At the optB88-vdW level, Cd4S2SeTe (I-4) shows a calculated minimum direct band gap of 0.552 eV. At the HSE06 level, RuSn2 (I4/mcm) (remark: doubtful: it includes the strain energy of another functional's geometry) shows a formation enthalpy of -0.20 eV per atom. At the EV93 level, BeCu2SiS4 (I-42m) shows a calculated band gap of 1.73 eV. At the rMS-RPBEl level, LaRu2Al2 (I4/mmm) shows a volume of 19.2 Å³ per atom. At the LDA level, Cs2La2ZnCdTe6 (Amm2) shows a calculated minimum direct band gap of 1.504 eV. According to PBEsol, MgHgS2 (Pmn2_1) (remark: without LO-TO splitting) has a maximum zone-center phonon frequency (no LO-TO splitting) of 343 cm⁻¹. According to rVV10, Sc2Si (P-3m1) has a lowest zone-center optical phonon frequency (negative if imaginary) of 172.2 cm⁻¹. At the SG4 level, Zn2CdS2Se (Cmc2_1) shows a direction-averaged optical dielectric constant of 6.502 and an orientationally averaged refractive index in the long-wavelength limit of 2.550.